Calculated properties

Q: What does r²SCAN give for InGaZnO4 (space group R3m) with 6.25% Lu substitution on the Zn sublattice (7.7×10²⁰ cm⁻³) (crystal with Ga and Zn in separate layers, periodic array of neutral dopants, at the undoped r2SCAN lattice, site symmetry 3m) (remark: not checked against measurements)?
A: The mean nearest-neighbor distance of Lu is 2.079 Å, the shortest nearest-neighbor distance of Lu is 2.075 Å, the longest nearest-neighbor distance of Lu is 2.081 Å, the displacement of Lu from the lattice site is 0.04 Å and the mean nearest-neighbor distance of the replaced atom in the undoped host is 1.987 Å.